{"compound": "MgBe2P2", "space_group": "P-3m1", "method": "r2SCAN", "rms displacement along one axis at 0 K (Mg) [Å]": 0.060, "rms displacement along one axis at 0 K (Be) [Å]": 0.070, "rms displacement along one axis at 0 K (P) [Å]": 0.047}
{"compound": "monoclinic samarium oxymolybdate", "method": "r2SCAN", "rms displacement along one axis at 0 K (Sm) [Å]": 0.031, "rms displacement along one axis at 0 K (Mo) [Å]": 0.033, "rms displacement along one axis at 0 K (O) [Å]": 0.057}
{"compound": "wurtzite magnesium selenide", "method": "r2SCAN+rVV10", "rms displacement along one axis at 0 K (Mg) [Å]": 0.061, "rms displacement along one axis at 0 K (Se) [Å]": 0.047}
{"compound": "L12 FePd3", "method": "r2SCAN", "rms displacement along one axis at 0 K (Fe) [Å]": 0.044, "rms displacement along one axis at 0 K (Pd) [Å]": 0.036}
{"compound": "MgSn(PO4)2", "space_group": "C2/m", "method": "r2SCAN", "rms displacement along one axis at 0 K (Mg) [Å]": 0.055, "rms displacement along one axis at 0 K (Sn) [Å]": 0.031, "rms displacement along one axis at 0 K (P) [Å]": 0.038, "rms displacement along one axis at 0 K (O) [Å]": 0.054}
{"compound": "In2BiSb", "space_group": "I-42d", "method": "r2SCAN+rVV10", "rms displacement along one axis at 0 K (In) [Å]": 0.046, "rms displacement along one axis at 0 K (Bi) [Å]": 0.039, "rms displacement along one axis at 0 K (Sb) [Å]": 0.042}
{"compound": "EuI2", "space_group": "Pnma", "method": "r2SCAN+rVV10", "rms displacement along one axis at 0 K (Eu) [Å]": 0.043, "rms displacement along one axis at 0 K (I) [Å]": 0.046}
{"compound": "SrMnO(BO3)", "space_group": "Pnma", "method": "r2SCAN+U", "rms displacement along one axis at 0 K (Sr) [Å]": 0.040, "rms displacement along one axis at 0 K (Mn) [Å]": 0.040, "rms displacement along one axis at 0 K (B) [Å]": 0.053, "rms displacement along one axis at 0 K (O) [Å]": 0.057}